Simulation summary

Task: estimate the r2SCAN+SOC result for hexagonal Ta₃AlC₂ (P6₃/mmc) (remark: The undoped crystal's own electrons and holes change the coefficient by 10 μV/K or more up to 10²⁰ per cm³ at 300 K, up to 10²¹ at 600 K and up to 10²¹ at 900 K, and the second set's often at heavier doping and lower temperature too. Those values, of which some even have their sign reversed, hang on the overlap, and on giving electrons and holes the same relaxation time. r2SCAN can close a real gap. HSE06 gives these bands no gap).
Answer: intrinsic a-axis thermopower at 300 K -21 uV/K, intrinsic a-axis thermopower at 600 K -21 uV/K and intrinsic a-axis thermopower at 900 K -17 uV/K

Task: estimate the HSE06+SOC result for WMoS4 (Amm2).
Answer: intrinsic a-axis thermopower at 900 K -127 uV/K, intrinsic b-axis thermopower at 900 K 354 uV/K and intrinsic c-axis thermopower at 900 K -263 uV/K

Q: What does r2SCAN+SOC give for 2H-MoTe₂ (P6₃/mmc) (remark: The undoped crystal's own electrons and holes change the coefficient by 10 μV/K or more up to 10¹⁹ per cm³ at 900 K, and the second set's often at heavier doping and lower temperature too. Those values, of which some even have their sign reversed, hang on the gap, and on giving electrons and holes the same relaxation time. r2SCAN usually makes a gap too narrow. HSE06 gives these bands a gap of 1.15 eV)?
A: The intrinsic a-axis thermopower at 600 K is -203 uV/K, the intrinsic a-axis thermopower at 900 K is -110 uV/K, the intrinsic c-axis thermopower at 600 K is -551 uV/K and the intrinsic c-axis thermopower at 900 K is -432 uV/K.

Q: What does HSE06+SOC give for trigonal In₂S (P31m)?
A: The intrinsic Seebeck coefficient at 300 K is 63 uV/K, the intrinsic Seebeck coefficient at 600 K is 68 uV/K and the intrinsic Seebeck coefficient at 900 K is 56 uV/K.